Relaxed structures from a DFT study of SiHCl2 adsorbed on Si-terminated tetragonal WSi2(112) precovered with 4.0 N(CH3)2 per nm²

They can include metastable forms and reference structures, such as a clean host or a free molecule. Learned potentials proposed many of the starting structures, and made any amorphous part.

A slab (C10Cl2H31N5Si61W24), relaxed in rev-vdW-DF2 with the first 48 atoms held:
133
Lattice="12.8777 0 0 -3.2607 9.6582 0 0 0 25" pbc="T T F"
Si 3.079 3.092 6
Si 9.518 3.092 6
Si -0.154 6.311 6
Si 6.285 6.311 6
Si 3.051 9.531 6
Si 9.49 9.531 6
Si 5.51 2.3 6.67
Si 11.949 2.3 6.67
Si 2.276 5.519 6.67
Si 8.715 5.519 6.67
Si -0.957 8.739 6.67
Si 5.482 8.739 6.67
W 1.479 1.485 7.322
W 7.918 1.485 7.322
W 4.685 4.705 7.322
W 11.124 4.705 7.322
W 1.451 7.924 7.322
W 7.89 7.924 7.322
Si 3.887 0.671 7.973
Si 10.326 0.671 7.973
Si 0.654 3.89 7.973
Si 7.093 3.89 7.973
Si 3.86 7.109 7.973
Si 10.299 7.109 7.973
Si 3.085 3.098 8.643
Si 9.524 3.098 8.643
Si -0.148 6.317 8.643
Si 6.29 6.317 8.643
Si 3.057 9.537 8.643
Si 9.496 9.537 8.643
W 5.493 2.283 9.294
W 11.932 2.283 9.294
W 2.26 5.503 9.294
W 8.699 5.503 9.294
W -0.973 8.722 9.294
W 5.465 8.722 9.294
Si 1.462 1.468 9.946
Si 7.901 1.468 9.946
Si 4.668 4.688 9.946
Si 11.107 4.688 9.946
Si 1.435 7.907 9.946
Si 7.874 7.907 9.946
Si 3.893 0.676 10.616
Si 10.332 0.676 10.616
Si 0.66 3.896 10.616
Si 7.099 3.896 10.616
Si 3.866 7.115 10.616
Si 10.304 7.115 10.616
W 3.077 3.1 11.242
W -0.154 6.318 11.247
W 9.525 3.098 11.262
W 6.291 6.318 11.274
W 3.055 9.536 11.261
W 9.498 9.532 11.251
Si 5.514 2.298 11.884
Si 11.947 2.299 11.883
Si 2.277 5.521 11.886
Si 8.712 5.526 11.891
Si -0.949 8.742 11.881
Si 5.486 8.732 11.902
Si 1.446 1.451 12.784
Si 7.89 1.475 12.774
Si 4.648 4.687 12.786
Si 11.09 4.681 12.764
Si 1.414 7.9 12.778
Si 7.858 7.906 12.801
W 10.356 0.7 13.149
W 0.666 3.916 13.15
W 7.112 3.905 13.142
W 3.861 7.124 13.15
W 3.914 0.707 13.153
W 10.329 7.134 13.152
Si 2.992 3.083 13.823
Si -0.222 6.277 13.844
Si 9.447 9.467 13.846
Si 9.475 3.045 13.885
Si 6.22 6.28 13.89
Si 2.984 9.509 13.864
Si 12.074 2.312 14.507
Si 5.387 2.588 14.517
Si 8.843 5.452 14.483
Si 2.179 5.736 14.529
Si -0.879 8.826 14.512
Si 5.327 9.012 14.529
N -0.617 1.968 16.2
N 5.198 2.849 16.226
N -0.785 8.735 16.245
H 1.277 2.869 16.277
H 6.917 4.041 16.306
N 2.104 5.769 16.267
N 5.304 8.987 16.277
H 1.179 9.505 16.3
H 10.499 0.829 16.379
H 3.365 1.841 16.427
H 3.945 6.764 16.387
H 7.039 7.799 16.382
H 7.036 0.773 16.498
H 0.226 4.83 16.481
H 10.195 7.881 16.511
Si 9.497 5.018 16.721
H 8.741 9.597 16.742
C 11.491 0.918 16.837
H 1.239 1.179 16.828
C 0.681 2.134 16.829
H 10.964 5.249 16.828
C 6.061 3.776 16.938
C 0.465 8.977 16.948
C 4.004 2.535 16.985
C 6.22 8.148 17.026
C 7.599 0.04 17.096
C 1.003 5.309 17.092
C 3.176 6.347 17.051
C -1.792 8.14 17.099
H 3.422 3.453 17.193
H 5.521 4.707 17.192
H 0.928 8.027 17.261
Cl 9.266 3.067 17.421
H 5.725 7.253 17.451
H 0.543 6.151 17.642
H -1.418 7.225 17.589
H 3.614 9.016 17.58
H 3.639 5.592 17.715
H 2.797 7.155 17.703
H 1.354 4.587 17.85
H 8.116 0.596 17.899
H 11.369 1.134 17.913
H 0.568 2.47 17.876
H 6.438 3.33 17.875
H 6.667 8.704 17.87
H -2.099 8.841 17.9
H 0.29 9.578 17.857
H 4.265 2.074 17.955
Cl 8.621 6.177 18.24

A slab (C10Cl2H31N5Si61W24), relaxed in rev-vdW-DF2 with the first 48 atoms held:
133
Lattice="12.8777 0 0 -3.2607 9.6582 0 0 0 25" pbc="T T F"
Si 3.079 3.092 6
Si 9.518 3.092 6
Si -0.154 6.311 6
Si 6.285 6.311 6
Si 3.051 9.531 6
Si 9.49 9.531 6
Si 5.51 2.3 6.67
Si 11.949 2.3 6.67
Si 2.276 5.519 6.67
Si 8.715 5.519 6.67
Si -0.957 8.739 6.67
Si 5.482 8.739 6.67
W 1.479 1.485 7.322
W 7.918 1.485 7.322
W 4.685 4.705 7.322
W 11.124 4.705 7.322
W 1.451 7.924 7.322
W 7.89 7.924 7.322
Si 3.887 0.671 7.973
Si 10.326 0.671 7.973
Si 0.654 3.89 7.973
Si 7.093 3.89 7.973
Si 3.86 7.109 7.973
Si 10.299 7.109 7.973
Si 3.085 3.098 8.643
Si 9.524 3.098 8.643
Si -0.148 6.317 8.643
Si 6.29 6.317 8.643
Si 3.057 9.537 8.643
Si 9.496 9.537 8.643
W 5.493 2.283 9.294
W 11.932 2.283 9.294
W 2.26 5.503 9.294
W 8.699 5.503 9.294
W -0.973 8.722 9.294
W 5.465 8.722 9.294
Si 1.462 1.468 9.946
Si 7.901 1.468 9.946
Si 4.668 4.688 9.946
Si 11.107 4.688 9.946
Si 1.435 7.907 9.946
Si 7.874 7.907 9.946
Si 3.893 0.676 10.616
Si 10.332 0.676 10.616
Si 0.66 3.896 10.616
Si 7.099 3.896 10.616
Si 3.866 7.115 10.616
Si 10.304 7.115 10.616
W 9.494 9.536 11.245
W 3.083 3.097 11.271
W 9.524 3.095 11.256
W -0.143 6.318 11.264
W 6.292 6.32 11.268
W 3.052 9.536 11.252
Si 5.511 2.299 11.884
Si 11.944 2.299 11.883
Si 2.277 5.518 11.885
Si 8.711 5.527 11.887
Si -0.962 8.748 11.888
Si 5.478 8.748 11.89
Si 1.455 1.445 12.794
Si 7.885 1.443 12.798
Si 4.675 4.684 12.78
Si 11.109 4.674 12.774
Si 1.443 7.904 12.755
Si 7.87 7.891 12.782
W 10.351 0.696 13.15
W 7.114 3.904 13.137
W 3.883 7.128 13.136
W 10.328 7.129 13.131
W 3.911 0.7 13.166
W 0.664 3.899 13.153
Si 9.457 9.436 13.85
Si 9.489 3.023 13.854
Si 3.039 3.055 13.882
Si -0.163 6.258 13.868
Si 6.279 6.256 13.886
Si 3.018 9.459 13.873
Si -0.739 2.213 14.516
Si 5.628 2.329 14.501
Si 9.013 5.379 14.503
Si 2.369 5.52 14.46
Si -0.776 8.681 14.509
Si 5.623 8.697 14.52
H 8.524 1.26 16.166
N 5.635 2.413 16.225
N 9.075 5.405 16.25
N -1.008 8.658 16.226
H 2.17 1.103 16.335
N -0.692 2.083 16.251
H 7.096 3.915 16.26
N 5.477 8.815 16.255
H 10.812 0.495 16.387
H 0.858 3.469 16.415
H 10.375 3.764 16.436
H -1.336 6.582 16.396
H 7.984 7.199 16.39
H 4.342 0.799 16.5
Si 1.945 5.904 16.745
H 5.433 6.75 16.683
C 8.281 0.414 16.829
C 1.974 0.218 16.955
H 7.188 0.4 16.98
C 11.354 1.195 17.037
C 6.434 3.376 16.952
C 8.271 6.335 17.01
C -1.386 7.497 17
C 4.78 1.62 17.078
C 0.143 2.942 17.062
C 9.761 4.425 17.064
Cl 2.053 7.951 17.108
C 5.4 7.719 17.202
H 0.911 0.232 17.25
H 0.602 5.564 17.271
H 7.352 5.858 17.393
H -2.419 7.609 17.372
H 3.97 2.232 17.514
H 5.795 4.107 17.48
H 10.623 1.765 17.638
H -0.449 3.692 17.618
H 9.059 3.798 17.65
H 11.965 0.607 17.749
H 7.053 2.862 17.713
H 8.76 0.588 17.809
H 0.712 2.356 17.806
H 10.432 4.928 17.788
H 4.469 7.761 17.784
H 2.579 0.28 17.879
H 5.36 1.186 17.916
H 8.827 6.714 17.887
H -0.72 7.386 17.876
H 6.242 7.763 17.919
Cl 3.25 4.949 18.084

A slab (C10Cl2H31N5Si61W24), relaxed in rev-vdW-DF2 with the first 48 atoms held:
133
Lattice="12.8777 0 0 -3.2607 9.6582 0 0 0 25" pbc="T T F"
Si 3.079 3.092 6
Si 9.518 3.092 6
Si -0.154 6.311 6
Si 6.285 6.311 6
Si 3.051 9.531 6
Si 9.49 9.531 6
Si 5.51 2.3 6.67
Si 11.949 2.3 6.67
Si 2.276 5.519 6.67
Si 8.715 5.519 6.67
Si -0.957 8.739 6.67
Si 5.482 8.739 6.67
W 1.479 1.485 7.322
W 7.918 1.485 7.322
W 4.685 4.705 7.322
W 11.124 4.705 7.322
W 1.451 7.924 7.322
W 7.89 7.924 7.322
Si 3.887 0.671 7.973
Si 10.326 0.671 7.973
Si 0.654 3.89 7.973
Si 7.093 3.89 7.973
Si 3.86 7.109 7.973
Si 10.299 7.109 7.973
Si 3.085 3.098 8.643
Si 9.524 3.098 8.643
Si -0.148 6.317 8.643
Si 6.29 6.317 8.643
Si 3.057 9.537 8.643
Si 9.496 9.537 8.643
W 5.493 2.283 9.294
W 11.932 2.283 9.294
W 2.26 5.503 9.294
W 8.699 5.503 9.294
W -0.973 8.722 9.294
W 5.465 8.722 9.294
Si 1.462 1.468 9.946
Si 7.901 1.468 9.946
Si 4.668 4.688 9.946
Si 11.107 4.688 9.946
Si 1.435 7.907 9.946
Si 7.874 7.907 9.946
Si 3.893 0.676 10.616
Si 10.332 0.676 10.616
Si 0.66 3.896 10.616
Si 7.099 3.896 10.616
Si 3.866 7.115 10.616
Si 10.304 7.115 10.616
W 9.515 3.099 11.248
W 3.058 9.537 11.244
W 3.088 3.101 11.266
W -0.149 6.317 11.272
W 6.287 6.314 11.256
W 9.492 9.539 11.261
Si 5.507 2.309 11.889
Si 11.947 2.299 11.884
Si 2.27 5.521 11.892
Si 8.711 5.525 11.882
Si -0.947 8.735 11.89
Si 5.494 8.725 11.889
Si 7.889 1.464 12.743
Si 1.45 1.476 12.775
Si 4.661 4.682 12.778
Si 11.082 4.682 12.803
Si 1.414 7.907 12.791
Si 7.849 7.896 12.793
W 3.922 0.705 13.141
W 0.664 3.901 13.147
W 3.873 7.128 13.135
W 10.311 7.135 13.132
W 10.344 0.703 13.158
W 7.117 3.91 13.171
Si 9.446 3.065 13.847
Si 2.994 9.479 13.823
Si 3.038 3.062 13.884
Si -0.214 6.282 13.89
Si 6.204 6.279 13.88
Si 9.419 9.505 13.863
Si 5.64 2.292 14.545
Si 11.873 2.499 14.517
Si 2.364 5.507 14.489
Si 8.713 5.685 14.503
Si -1.096 9.031 14.494
Si 5.385 8.968 14.5
N 5.741 1.941 16.246
N 11.663 2.602 16.239
N 8.79 5.781 16.229
H 10.296 7.244 16.213
N 5.296 8.8 16.236
N -1.039 9.042 16.239
H 10.125 1.17 16.349
H 0.82 8.045 16.339
H 3.785 1.183 16.402
H 7.782 2.424 16.395
H 0.03 4.279 16.383
H 7.391 8.598 16.382
H 0.673 0.791 16.483
H 3.197 8.901 16.457
H 7.201 4.485 16.579
Si 2.675 4.799 16.733
H 3.892 7.292 16.777
H 2.313 3.364 16.924
C 9.711 6.649 16.925
C -0.105 8.169 16.927
C 6.48 8.304 16.925
C 4.063 8.374 16.884
C 4.645 1.423 17.039
C 10.734 1.8 17.009
C 6.954 2.08 17.027
C -0.559 3.618 17.035
H 6.465 7.202 16.992
C 1.335 0.154 17.09
C 7.992 4.996 17.134
H -0.52 7.16 17.107
Cl 4.697 4.881 17.248
H 7.243 1.109 17.459
H 4.957 0.506 17.569
H 10.054 2.452 17.592
H -1.307 4.239 17.563
H 10.407 6.066 17.56
H 9.157 7.335 17.595
H 11.267 1.15 17.73
H 8.609 4.245 17.664
H -2.56 9.169 17.73
H 1.915 0.819 17.76
H 4.336 2.159 17.805
H 0.109 3.178 17.8
H 6.808 2.786 17.865
H 7.524 5.637 17.905
H 0.173 8.594 17.905
H 4.107 8.599 17.965
H 6.531 8.712 17.952
Cl 1.738 5.807 18.323

A slab (C10Cl2H31N5Si61W24), relaxed in rev-vdW-DF2 with the first 48 atoms held:
133
Lattice="12.8777 0 0 -3.2607 9.6582 0 0 0 25" pbc="T T F"
Si 3.079 3.092 6
Si 9.518 3.092 6
Si -0.154 6.311 6
Si 6.285 6.311 6
Si 3.051 9.531 6
Si 9.49 9.531 6
Si 5.51 2.3 6.67
Si 11.949 2.3 6.67
Si 2.276 5.519 6.67
Si 8.715 5.519 6.67
Si -0.957 8.739 6.67
Si 5.482 8.739 6.67
W 1.479 1.485 7.322
W 7.918 1.485 7.322
W 4.685 4.705 7.322
W 11.124 4.705 7.322
W 1.451 7.924 7.322
W 7.89 7.924 7.322
Si 3.887 0.671 7.973
Si 10.326 0.671 7.973
Si 0.654 3.89 7.973
Si 7.093 3.89 7.973
Si 3.86 7.109 7.973
Si 10.299 7.109 7.973
Si 3.085 3.098 8.643
Si 9.524 3.098 8.643
Si -0.148 6.317 8.643
Si 6.29 6.317 8.643
Si 3.057 9.537 8.643
Si 9.496 9.537 8.643
W 5.493 2.283 9.294
W 11.932 2.283 9.294
W 2.26 5.503 9.294
W 8.699 5.503 9.294
W -0.973 8.722 9.294
W 5.465 8.722 9.294
Si 1.462 1.468 9.946
Si 7.901 1.468 9.946
Si 4.668 4.688 9.946
Si 11.107 4.688 9.946
Si 1.435 7.907 9.946
Si 7.874 7.907 9.946
Si 3.893 0.676 10.616
Si 10.332 0.676 10.616
Si 0.66 3.896 10.616
Si 7.099 3.896 10.616
Si 3.866 7.115 10.616
Si 10.304 7.115 10.616
W 9.494 9.536 11.245
W 3.082 3.097 11.271
W 9.524 3.094 11.256
W -0.143 6.319 11.264
W 6.292 6.32 11.268
W 3.052 9.536 11.252
Si 5.511 2.299 11.884
Si 11.945 2.3 11.883
Si 2.277 5.518 11.885
Si 8.711 5.526 11.888
Si -0.962 8.748 11.888
Si 5.478 8.748 11.89
Si 1.455 1.445 12.794
Si 7.885 1.442 12.798
Si 4.674 4.684 12.78
Si 11.109 4.674 12.775
Si 1.443 7.904 12.754
Si 7.87 7.891 12.78
W 10.351 0.696 13.149
W 7.114 3.904 13.138
W 3.883 7.128 13.136
W 10.328 7.129 13.131
W 3.911 0.7 13.166
W 0.664 3.899 13.153
Si 9.489 3.022 13.853
Si 3.038 3.055 13.883
Si -0.163 6.259 13.868
Si 6.279 6.256 13.886
Si 9.457 9.436 13.85
Si 3.017 9.458 13.874
Si -0.739 2.212 14.516
Si 5.627 2.329 14.501
Si 9.013 5.38 14.504
Si 2.368 5.522 14.461
Si -0.775 8.681 14.508
Si 5.63 8.693 14.52
H 8.521 1.257 16.164
N 5.632 2.409 16.225
N -1.001 8.656 16.226
H 2.164 1.1 16.334
N -0.696 2.082 16.252
H 7.094 3.909 16.263
N 9.074 5.402 16.251
N 5.48 8.813 16.254
H 10.807 0.494 16.386
H 0.859 3.462 16.418
H 10.37 3.758 16.434
H -1.317 6.577 16.396
H 7.978 7.194 16.394
H 4.336 0.796 16.496
Si 1.947 5.898 16.749
H 5.437 6.747 16.681
C 8.278 0.41 16.825
C 1.966 0.214 16.952
H 7.184 0.393 16.971
C 11.349 1.194 17.036
C 6.434 3.368 16.954
C 8.27 6.331 17.014
C -1.377 7.492 16.998
C 4.777 1.614 17.077
C 0.143 2.936 17.065
C 9.76 4.421 17.064
Cl 2.049 7.944 17.122
H 0.901 0.223 17.236
C 5.4 7.715 17.2
H 0.606 5.552 17.275
H 7.353 5.851 17.4
H -2.413 7.597 17.362
H 3.969 2.226 17.516
H 5.798 4.098 17.487
H 10.617 1.764 17.637
H -0.447 3.688 17.621
H 11.96 0.605 17.747
H 7.056 2.851 17.712
H 9.058 3.797 17.652
H 8.751 0.585 17.808
H 0.709 2.347 17.808
H 10.434 4.922 17.785
H 4.466 7.755 17.776
H 2.562 0.279 17.882
H 5.357 1.175 17.912
H 8.827 6.712 17.889
H -0.716 7.386 17.878
H 6.238 7.761 17.922
Cl 3.256 4.941 18.082

A slab (C10H30N5Si60W24), relaxed in rev-vdW-DF2 with the first 48 atoms held:
129
Lattice="12.8777 0 0 -3.2607 9.6582 0 0 0 25" pbc="T T F"
Si 3.079 3.092 6
Si 9.518 3.092 6
Si -0.154 6.311 6
Si 6.285 6.311 6
Si 3.051 9.531 6
Si 9.49 9.531 6
Si 5.51 2.3 6.67
Si 11.949 2.3 6.67
Si 2.276 5.519 6.67
Si 8.715 5.519 6.67
Si -0.957 8.739 6.67
Si 5.482 8.739 6.67
W 1.479 1.485 7.322
W 7.918 1.485 7.322
W 4.685 4.705 7.322
W 11.124 4.705 7.322
W 1.451 7.924 7.322
W 7.89 7.924 7.322
Si 3.887 0.671 7.973
Si 10.326 0.671 7.973
Si 0.654 3.89 7.973
Si 7.093 3.89 7.973
Si 3.86 7.109 7.973
Si 10.299 7.109 7.973
Si 3.085 3.098 8.643
Si 9.524 3.098 8.643
Si -0.148 6.317 8.643
Si 6.29 6.317 8.643
Si 3.057 9.537 8.643
Si 9.496 9.537 8.643
W 5.493 2.283 9.294
W 11.932 2.283 9.294
W 2.26 5.503 9.294
W 8.699 5.503 9.294
W -0.973 8.722 9.294
W 5.465 8.722 9.294
Si 1.462 1.468 9.946
Si 7.901 1.468 9.946
Si 4.668 4.688 9.946
Si 11.107 4.688 9.946
Si 1.435 7.907 9.946
Si 7.874 7.907 9.946
Si 3.893 0.676 10.616
Si 10.332 0.676 10.616
Si 0.66 3.896 10.616
Si 7.099 3.896 10.616
Si 3.866 7.115 10.616
Si 10.304 7.115 10.616
W 3.082 3.096 11.251
W 9.522 3.103 11.257
W -0.159 6.318 11.253
W 6.288 6.315 11.263
W 3.055 9.54 11.268
W 9.499 9.527 11.268
Si 5.507 2.298 11.881
Si 11.957 2.293 11.888
Si 2.28 5.524 11.878
Si 8.714 5.524 11.868
Si -0.952 8.737 11.884
Si 5.485 8.732 11.89
Si 11.107 4.697 12.738
Si 1.445 1.466 12.795
Si 7.887 1.473 12.768
Si 4.649 4.68 12.789
Si 1.406 7.894 12.805
Si 7.853 7.92 12.779
W 10.342 0.693 13.135
W 0.68 3.919 13.143
W 3.865 7.126 13.146
W 3.909 0.698 13.162
W 7.119 3.914 13.165
W 10.326 7.135 13.174
Si 9.479 3.064 13.844
Si 3.006 3.073 13.85
Si -0.199 6.283 13.863
Si 6.194 6.325 13.878
Si 2.982 9.501 13.872
Si 9.429 9.537 13.883
Si 8.642 5.659 14.322
Si 5.427 2.507 14.513
Si 11.839 2.572 14.505
Si 2.263 5.651 14.511
Si -0.977 8.893 14.517
Si 5.335 9.039 14.512
N 2.274 5.578 16.246
H 7.419 8.271 16.167
N -0.923 8.672 16.25
H 0.92 1.786 16.34
N 11.816 2.504 16.257
N 5.403 2.617 16.252
H 7.298 3.526 16.335
N 5.452 9.018 16.257
H 1.114 9.21 16.331
H 0.519 4.416 16.416
H 4.003 6.765 16.383
H 3.496 1.75 16.502
H 9.985 7.953 16.468
H 6.82 0.205 16.631
H 9.902 3.32 16.598
C -0.018 1.733 16.914
C 6.611 8.425 16.9
C 0.38 8.624 16.903
H 12.587 0.661 17.009
H 10.035 1.59 17.023
C 10.576 2.557 17.016
C 6.44 3.32 16.989
C 1.306 4.853 17.046
C 3.323 6.194 17.032
H -1.637 6.812 17.01
H 0.755 7.585 16.965
C -1.916 7.887 16.964
C 4.272 2.262 17.089
C 4.44 9.493 17.179
H 6.07 4.287 17.388
H 6.367 7.441 17.355
H 3.825 3.164 17.547
H 1.79 4.035 17.613
H 3.915 5.434 17.58
H 7 9.079 17.703
H 8.089 0.672 17.792
H 6.786 2.713 17.847
H 0.826 5.525 17.785
H 2.892 6.88 17.788
H 4.585 1.592 17.912
H 0.173 2.127 17.929
H 4.111 8.7 17.876
H 0.315 9.033 17.928
H -2.018 8.259 18
H 10.794 2.842 18.061
